1. PbCoRuO₆ (112̄0) surface [P312, No. 149], 7.6 Å film: DFT-r2SCAN (remark: doubtful) electron affinity 6.17 eV
2. UNa₄O₅ (001) surface [I4/m, No. 87], 4.6 Å film: N12 electron affinity 2.09 eV
3. SnPbMgS₃ (112̄0) surface [P3m1, No. 156], 4.0 Å film: DFT-HSE06 electron affinity 2.46 eV
4. ferrous niobate (001) surface [C2/m, No. 12], 6.0 Å film: DFT-HSE06 electron affinity 2.03 eV
5. Al₂CS (110) surface [I4̄2d, No. 122], 5.3 Å film: DFT-r2SCAN electron affinity 4.00 eV
6. NaLi2Sb [Fm-3m], (110) surface, 21.5 Å film: MS0 electron affinity 2.58 eV
7. palladium(II) selenite, neutral Se-site vacancy in a sheet, 40-atom cell: DFT-PBEsol (remark: doubtful) electron affinity 5.07 eV
8. Zn₄HgS₄Se (010) surface [Imm2, No. 44], 7.8 Å film: DFT-PBEsol electron affinity 4.17 eV
9. ZnAlPS [R3m], (11-20) surface, 5.7 Å film: DFT-PBEsol electron affinity 4.58 eV
10. WSTe, neutral Te-on-W antisite (12-fold site) in a sheet, 36-atom cell: HISS+SOC electron affinity 4.47 eV
11. Zn₃Cd₂MgS₆ (101̄0) surface [P31m, No. 157], 11.7 Å film: AM05 electron affinity 3.67 eV
12. Sr₄O₃F₂ (010) surface [C2/m, No. 12], 5.4 Å film: DFT (LDA) electron affinity 1.30 eV
13. RhTeCl, nanosheet: DFT-PBEsol electron affinity 4.33 eV
14. YSrSe₂F (101) surface [P4/nmm, No. 129], 7.8 Å film: r2SCAN+D3(BJ)-ATM electron affinity 2.54 eV
15. AlBaGeF (101) surface [P4/nmm, No. 129], 11.6 Å film: DFT-r2SCAN electron affinity 2.09 eV
16. ZnCd₃S₂Te₂ (112̄0) surface [P3m1, No. 156], 6.4 Å film: DFT-PBEsol electron affinity 3.85 eV